Simulation summary

isolated Sb adatom at the B-type step (triangular microfacet) on Cu(111) by transition-state theory on RPBE with r2SCAN+rVV10's prefactor (remark: the same calculation in r2SCAN+rVV10 missed its lab check on barriers) -> rate constant k(25 °C) per path for hops along the step's lower edge 2.6e+06 s⁻¹, rate constant k(100 °C) per path for hops along the step's lower edge 3.9e+07 s⁻¹, rate constant k(250 °C) per path for hops along the step's lower edge 8.3e+08 s⁻¹, rate constant k(400 °C) per path for hops along the step's lower edge 4.6e+09 s⁻¹
isolated Hf adatom at the B-type step (triangular microfacet) on Al(111) by transition-state theory on PBEsol with r2SCAN+rVV10's prefactor (remark: the same calculation in r2SCAN+rVV10 missed its lab check on barriers; the adatom is metastable, as it's lower once it enters or rearranges the surface; the prefactor is assumed, and may be tenfold off; only a scale, as the barrier is under 3 kT) -> rate constant k(400 °C) per path for hops along the step's lower edge 1.1e+11 s⁻¹
a single W adatom at a close-packed step of Ir(100) by transition-state theory on PBEsol with r2SCAN+rVV10's prefactor (remark: the same calculation in r2SCAN+rVV10 missed its lab check on barriers; the adatom is metastable, as it's lower once it enters or rearranges the surface) -> rate constant k(25 °C) per path for hops along the step's lower edge 2.5e-09 s⁻¹, rate constant k(100 °C) per path for hops along the step's lower edge 4.5e-05 s⁻¹, rate constant k(250 °C) per path for hops along the step's lower edge 3.2 s⁻¹, rate constant k(400 °C) per path for hops along the step's lower edge 1600 s⁻¹
single Ru adatom at a close-packed step on the Nb(110) surface by transition-state theory on r2SCAN+rVV10 with PBEsol's prefactor (remark: this method missed its lab check on barriers; the adatom is metastable, as it's lower once it enters or rearranges the surface; the slab's magnetism may be an artefact) -> rate constant k(25 °C) per path for hops along the step's lower edge 120000 s⁻¹, rate constant k(100 °C) per path for hops along the step's lower edge 3.4e+06 s⁻¹, rate constant k(250 °C) per path for hops along the step's lower edge 1.5e+08 s⁻¹, rate constant k(400 °C) per path for hops along the step's lower edge 1.3e+09 s⁻¹